Calculated properties

At the HSE06 hybrid DFT level, GeSiC (space group I-4m2) (remark: doubtful: it includes the strain energy of another functional's geometry) shows an E_form of 0.4 eV atom⁻¹.

At the HSE06 hybrid DFT level, PbGeSeO6 (space group P312, no. 149) shows an a-axis lattice constant of 4.911 Å, a cell parameter along the c axis of 5.517 Å, a theoretical density of 6.553 g/cm³, a mean nearest-neighbor separation of 1.892 Å, a shortest center-to-vertex distance in the Pb coordination polyhedron of 2.555 Å and a distance from Pb to its farthest first-shell neighbor of 2.555 Å.

At the GAM level, ordered ScVSi0.5Ge0.5 (space group I4mm, no. 107) shows an average volume per atom of 16 Å^3/atom.

According to r2SCAN meta-GGA, GaCu2AgSe4 (space group I-42m, no. 121) has an E_form of -0.3 eV atom⁻¹.